r2SCAN meta-GGA predicts that Pt₈Co₂Mn (C2/m) has an elastic constant (C11) of 330 GPa, an elastic constant (C12) of 194 GPa, an elastic constant (C13) of 149 GPa, an elastic constant (C22) of 288 GPa, an elastic constant (C23) of 192 GPa and an elastic constant (C33) of 343 GPa.
r2SCAN+rVV10 gives C₅H₁₀Ag₂N₄S₂ (P2/c) an electrons per atom (filled shells, H 1s) of 0.6, a band centre from the valence band top (filled shells, H 1s) of -5.74 eV, an electrons per atom (filled shells, S 3p) of 4.3 and a band centre from the valence band top (filled shells, S 3p) of -3.00 eV.
r2SCAN+rVV10 predicts that C₁₂H₂₀N₁₂Na₂NiO₁₈ (P-1) has a bulk over shear modulus of 2.55, a longitudinal sound speed of 5.02 km/s, a transverse sound speed of 2.55 km/s, a mean sound speed of 2.86 km/s, a Debye temperature of 410 K and a minimum lattice thermal conductivity of 1.3 W/(m K).
r2SCAN+rVV10 gives recoil-free γ-ray resonance absorption by antimony-121 in InCa₂SbAs (P2₁/m) an isomer shift against InSb (Sb) of -0.85 mm/s, a quadrupole coupling (Sb) of 13.28 mm/s, a field gradient Vzz (Sb) of -30.3 ×10²¹ V/m² and a field gradient's asymmetry (Sb) of 0.53.